Simulation summary

Q: What does DFT (PBEsol) give for Cu substituting for Sc at the coincidence interface of Al3Sc(111) with Ti-terminated TiN(111) (one solute atom per 0.87 nm², matched at 1:4 surface cells, rotated by 0°, TiN strained by -3.4% and -3.4%) (remark: the same calculation in r2SCAN missed its lab check; an idealized interface, with no sites tried inside the TiN; the conductor would break within itself first)?
A: The Rice-Wang change in the work of separation per solute atom (negative if embrittling) (solute on the TiN fracture surface) is 1.47 eV.